Calculated properties

Q: What does DFT-LDA give for Al5InN6 (space group C2/m)?
A: The V/N is 8.8 Å³ per atom.

Q: What does GGA-PBE give for B20 RuSi (remark: without LO-TO splitting)?
A: The highest Γ-point phonon frequency is 437 1/cm.